Calculations on ordered Hf0.25Zr0.75O2 in I-42m with r²SCAN yield a static dielectric constant of 63.6.

With rev-vdW-DF2, we obtain for BiTe2 in P-3m1 a theoretical E_g of 0.00 eV.

Calculations on ordered InAs0.25P0.75 in P-43m with HSE yield a theoretical direct band gap of 1.15 eV.

Calculations on Al2SiO5 in C2/c with r2SCAN+rVV10 yield a shear modulus G of 158 GPa and an elastic modulus of 394 GPa. In the lab, Al2SiO5 (sillimanite, Pnma) shows a shear modulus of 92.86 GPa (single crystal, isotropic average) and a Young's modulus of 236 GPa (single crystal, isotropic average).

With DFT-LDA, we obtain for Sn2YLuBaSe in Pmmn a theoretical E_g of 0.00 eV.

Calculations on the (100) surface of TiLi4Se4 in Pnma with r2SCAN+rVV10 yield an IP of 5.64 eV.

With r2SCAN+rVV10, we obtain for Li4CdTe3 in C2221 a net magnetic moment μ of 0.00 μB/atom.

Calculations on Pt5ZrSi in P4/mmm with r²SCAN yield a formation energy per atom of -1.01 eV atom⁻¹.

Calculations on SnTi3O8 in Immm with r²SCAN yield a self-trapped electron level depth of 0.82 eV, a self-trapping energy E_ST for electrons of 0.13 eV and a depth of the self-trapped electron level on Ti of 0.82 eV.

With r²SCAN, we obtain for dinickel silicide (Ni2Si) in P-62m a majority-minus-minority spin polarisation of the current of 0.00 %, a minimum plasma frequency over all directions of 3.57 eV, a free-carrier plasma frequency along the direction where it is highest of 4.80 eV, a resistivity scaling figure of merit ρ_0 × λ of 14.8 10⁻¹⁶ Ω m², a resistivity times electron mean free path along the axis where the product is smallest of 9.5 10⁻¹⁶ Ω m² and a product of bulk resistivity and mean free path along the least favourable axis of 20.4 10⁻¹⁶ Ω m².

Calculations on the (110) surface of chalcopyrite AgInS2 in I-42d with r²SCAN yield a r2SCAN molecular adsorption energy of H2 of -0.07 eV.

Calculations on GaZn4Li in P21/m with r2SCAN+rVV10 yield a bulk elastic modulus of 74 GPa.